Simulation summary

Ni(111) on ZnWO4(010) (wolframite structure)
functional: r2SCAN+rVV10
film–substrate separation: 1.94 Å

yttrium phosphide (100) deposited on B13C2 (0001)
functional: r2SCAN+rVV10
W_sep: 2.39 J m⁻²
shortest interatomic distance across the interface: 1.92 Å
ΔΦ (YP relative to B13C2): -1.21 eV

NdGa2 (10-11) deposited on lithium peroxide (10-10)
functional: r2SCAN+rVV10
shortest interatomic distance across the interface: 1.85 Å
interface dipole potential: 1.70 eV

gallium nitride/Al0.8125Ga0.1875N heterostructure, coherently strained to (0001)-oriented AlN
functional: HSE06 + spin-orbit coupling
conduction band offset ΔEc (positive if lower in GaN): 1.07 eV
calculated band gap Eg of GaN: 3.32 eV
calculated band gap Eg of Al0.8125Ga0.1875N: 5.18 eV

aluminum antimonide (110) deposited on ScPtSb (110), fit 2
functional: r2SCAN+rVV10
W_sep: 1.48 J m⁻²
shortest interatomic distance across the interface: 2.44 Å
interface dipole potential: 0.223 eV

ScNiSb (110) deposited on zinc rhodium oxide (110)
functional: r2SCAN+rVV10
W_sep: 3.46 J m⁻²
shortest interatomic distance across the interface: 1.94 Å
interface dipole potential: -0.264 eV

Fm-3m ZrC(100) on P212121 BaGeO3(001)
functional: r2SCAN+rVV10 with HSE06 band edges
remark: this method failed a lab check: a barrier's change between two metals on one substrate
electron injection barrier: 0.653 eV
hole injection barrier: 4.85 eV

PtSn2 (110) deposited on boron carbide (010)
functional: r2SCAN+rVV10
shortest interatomic distance across the interface: 2.14 Å
interface dipole potential: 0.0754 eV

Fd-3m MgCu2(100) on Fm-3m Th(100)
functional: r2SCAN+rVV10
W_sep: 2.64 J m⁻²
shortest interatomic distance across the interface: 2.75 Å
ΔΦ (MgCu2 relative to Th): 0.691 eV

I4/mmm ZrAl3(001) on Fm-3m Cu(111), fit 3
functional: r2SCAN+rVV10
W_sep: 3.20 J m⁻²
shortest interatomic distance across the interface: 2.36 Å
ΔΦ (ZrAl3 relative to Cu): -0.618 eV

film of rubidium fluoride (100) on silicon (100), fit 2
functional: r2SCAN+rVV10 with HSE06 band edges
valence band offset ΔEv (positive if lower in Si): -4.37 eV
conduction band offset ΔEc (positive if lower in Si): 2.25 eV

HfSiS (001) deposited on hexagonal cadmium selenide (10-10)
functional: r2SCAN+rVV10
remark: this method failed a lab check: work of separation
W_sep: 0.321 J m⁻²

P4/mmm MnAl(101) on Cmc21 Al4CO4(010)
functional: r2SCAN+rVV10
remark: this method failed a lab check: work of separation
W_sep: 1.13 J m⁻²

HoMg (110) deposited on bcc tungsten (110)
functional: r2SCAN+rVV10
W_sep: 3.24 J m⁻²
shortest interatomic distance across the interface: 2.76 Å
ΔΦ (HoMg relative to W): -1.32 eV

tungsten (110)/magnesium titanate (0001)
functional: r2SCAN+rVV10 with HSE06 band edges
electron injection barrier: 0.496 eV

TiAlN2 (001) [rock salt (100)] deposited on beryllium sulfide (110)
functional: r2SCAN+rVV10
shortest interatomic distance across the interface: 2.63 Å
interface dipole potential: -2.20 eV